DFT results

crystal & space group & theory & conduction band edge spin splitting (HSE06+G0W0 with SOC) [eV] & HSE06+G0W0 band gap with spin-orbit coupling [eV] & onset of unoccupied d states measured from E$_C$ (G0W0+SOC, HSE06 starting point) [eV] \\
\hline
potassium iron oxide K$_2$Fe$_4$O$_7$ & P-31m & spin-polarised G₀W₀@HSE06 (with PBEsol+U's spin-orbit coupling added) & 0.00 & 4.07 & 0.00 \\
lithium iron fluoride Li$_2$FeF$_5$ & C2/c & spin-polarised G₀W₀@HSE06 (with PBEsol+U's spin-orbit coupling added) & 0.00 & 8.03 & 0.00 \\
NiTeO3 & Pnma & spin-polarised G₀W₀@HSE06 (with r2SCAN+U's spin-orbit coupling added) & 0.00 & 4.79 & 0.00 \\
barium vanadium oxide Ba$_3$V$_2$O$_7$ & I4/mmm & spin-polarised G₀W₀@HSE06 (with PBEsol+U's spin-orbit coupling added) & 0.00 & 2.39 & 0.00 \\
scandium vanadium oxide ScV$_2$O$_6$ & Cm & spin-polarised G₀W₀@HSE06 (with r2SCAN+U's spin-orbit coupling added) & 0.00 & 2.27 & 0.00 \\
VP2O7 & P21 & spin-polarised G₀W₀@HSE06 (with r2SCAN+U's spin-orbit coupling added) & 0.63 & 3.72 & 0.00 \\
wurtzite CoO & P63mc & spin-polarised G₀W₀@HSE06 (with r2SCAN+U's spin-orbit coupling added) & 0.00 & 2.56 & 1.71 \\
lithium chromium oxide Li$_3$CrO$_4$ & Pmn2$_1$ & spin-polarised G₀W₀@HSE06 (with r2SCAN+U's spin-orbit coupling added) & 0.70 & 3.21 & 0.00 \\
K3V3O8 & P-3m1 & spin-polarised G₀W₀@HSE06 (with r2SCAN+U's spin-orbit coupling added) & 0.00 & 3.38 & 0.00 \\
strontium iron oxide Sr$_3$Fe$_2$O$_5$ & Immm & spin-polarised G₀W₀@HSE06 (with PBEsol+U's spin-orbit coupling added) & 0.00 & 2.37 & 1.63 \\
InVO3 & Pnma & spin-polarised G₀W₀@HSE06 (with r2SCAN+U's spin-orbit coupling added) & 0.00 & 2.21 & 1.05 \\
strontium vanadium oxide SrV$_2$O$_5$ & Pmmn & spin-polarised G₀W₀@HSE06 (with PBEsol+U's spin-orbit coupling added) & 0.00 & 3.95 & 0.00 \\
Ba3Cr2O8 & C2 & spin-polarised G₀W₀@HSE06 (with r2SCAN+U's spin-orbit coupling added) & 0.58 & 2.78 & 0.00 \\
strontium cobalt oxide SrCo$_4$O$_8$ & C2/m & spin-polarised G₀W₀@HSE06 (with r2SCAN+U's spin-orbit coupling added) & 0.00 & 2.06 & 0.00 \\
Cs2Cu3NiF10 & P-1 & spin-polarised G₀W₀@HSE06 (with r2SCAN+U's spin-orbit coupling added) & 1.70 & 6.30 & 0.00 \\
magnesium vanadium oxide MgV$_2$O$_4$ & I4$_1$/a & spin-polarised G₀W₀@HSE06 (with PBEsol+U's spin-orbit coupling added) & 0.00 & 3.25 & 0.00 \\